First-principles data

1. 4H-silicon carbide, C-site Cl next to Si-site vanadium, 4H polytype, charge 0, spin 1, on the quasi-cubic site of C and the quasi-cubic site of Si, about Cs symmetry, nucleus: V with 4 C at 1.98 to 2.46 Å and 1 Cl at 2.35 Å, part of the defect and with the most spin: PBEsol on HSE06 geometries (remark: transition-metal guests' couplings missed their lab check; the orbital term is left out, and may be large) A_iso(⁵¹V) -94.2 MHz, b(⁵¹V) (A∥ = a + 2b) 35.1 MHz